{"compound": "CaO (burnt lime)", "method": "HSE06 hybrid DFT", "bulk elastic modulus [GPa]": 115, "observed": "bulk modulus 117 GPa (rock salt, 298 K, adiabatic, pulse ultrasonics)"}
{"compound": "ordered Sn0.3125Ge0.25Si0.4375", "space_group": "No. 6", "method": "DFT (PBEsol)", "bulk elastic modulus [GPa]": 63}
{"compound": "Pd8WMoV2", "space_group": "No. 139", "method": "SevenNet-l3i5 (machine-learned potential)", "bulk elastic modulus [GPa]": 214}
{"compound": "GaZn2Sc", "space_group": "No. 123", "method": "HSE06 hybrid DFT", "bulk elastic modulus [GPa]": 80}
{"compound": "ZrHfK2O6", "space_group": "No. 8", "method": "HSE06 hybrid DFT", "bulk elastic modulus [GPa]": 110}
{"compound": "Rh2RuTa", "space_group": "No. 63", "method": "MACE-MPA-0 (machine-learned potential)", "bulk elastic modulus [GPa]": 299}
{"compound": "Pb2Ga2Au5", "space_group": "No. 12", "method": "PET-MAD-S 1.6 (machine-learned potential)", "bulk elastic modulus [GPa]": 72}
{"compound": "BiZn4Sr4As3F4", "space_group": "No. 107", "method": "DFT (PBEsol)", "bulk elastic modulus [GPa]": 55}
{"compound": "AuTlThS3", "space_group": "No. 63", "method": "PET-OMat-S (machine-learned potential)", "bulk elastic modulus [GPa]": 25}
{"compound": "V2HfBaO8", "space_group": "No. 164", "method": "r2SCAN meta-GGA", "bulk elastic modulus [GPa]": 72}
{"compound": "Sb6STe8", "space_group": "No. 8", "method": "PET-OMAD-S+D3(BJ) (machine-learned potential)", "bulk elastic modulus [GPa]": 47}
{"compound": "FeCrSi", "space_group": "No. 216", "method": "SevenNet-0 (machine-learned potential)", "bulk elastic modulus [GPa]": 190}